Computed values

- In₂MgTe₄ (space group #166): r2SCAN+rVV10 monolayer IP 4.95 eV, electron affinity of the monolayer 4.00 eV, monolayer thickness excluding van der Waals radii 11.01 Å, monolayer strain on release from the crystal 0.0 %, basal spacing of the crystal 14.39 Å, shortest interlayer contact 4.22 Å
- AuCuBr₄ (space group #15): r2SCAN+rVV10 monolayer IP 6.17 eV, electron affinity of the monolayer 5.78 eV, monolayer thickness excluding van der Waals radii 3.10 Å, basal spacing of the crystal 6.09 Å, shortest interlayer contact 3.60 Å
- PtO₂ (space group #166): r2SCAN+rVV10 monolayer IP 7.29 eV, electron affinity of the monolayer 5.16 eV, monolayer thickness excluding van der Waals radii 1.89 Å, monolayer strain on release from the crystal -0.3 %, basal spacing of the crystal 4.21 Å, shortest interlayer contact 2.95 Å
- MnSb2F8 (space group C2/m): r2SCAN+U+rVV10 monolayer IP 5.82 eV, electron affinity of the monolayer 1.40 eV, monolayer thickness excluding van der Waals radii 3.09 Å, basal spacing of the crystal 4.89 Å, shortest interlayer contact 2.83 Å
- HfAg₂Cl₆ (space group #162): r2SCAN+rVV10 monolayer IP 7.05 eV, electron affinity of the monolayer 4.06 eV, monolayer thickness excluding van der Waals radii 2.91 Å, monolayer strain on release from the crystal 0.0 %, basal spacing of the crystal 5.89 Å, shortest interlayer contact 3.60 Å
- PtGeS4 (space group P2/m): r2SCAN+rVV10 monolayer IP 6.39 eV, electron affinity of the monolayer 4.97 eV, monolayer thickness excluding van der Waals radii 2.69 Å, basal spacing of the crystal 5.60 Å, shortest interlayer contact 3.51 Å
- V₂IrS₆ (space group #2): r2SCAN+rVV10 monolayer IP 6.09 eV, electron affinity of the monolayer 5.26 eV, monolayer thickness excluding van der Waals radii 3.22 Å, basal spacing of the crystal 5.94 Å, shortest interlayer contact 3.43 Å
- BiSiTe₃ (space group #162): r2SCAN+rVV10 monolayer IP 5.52 eV, electron affinity of the monolayer 3.79 eV, monolayer thickness excluding van der Waals radii 3.99 Å, monolayer strain on release from the crystal -0.2 %, basal spacing of the crystal 7.31 Å, shortest interlayer contact 4.09 Å
- ZrHfS₄ (space group #12): r2SCAN+rVV10 monolayer IP 6.75 eV, electron affinity of the monolayer 5.23 eV, monolayer thickness excluding van der Waals radii 2.88 Å, monolayer strain on release from the crystal 0.0 %, basal spacing of the crystal 6.00 Å, shortest interlayer contact 3.77 Å
- RhSbTe₄ (space group #10): r2SCAN+rVV10 monolayer IP 5.06 eV, electron affinity of the monolayer 5.00 eV, monolayer thickness excluding van der Waals radii 3.29 Å, basal spacing of the crystal 5.51 Å, shortest interlayer contact 3.23 Å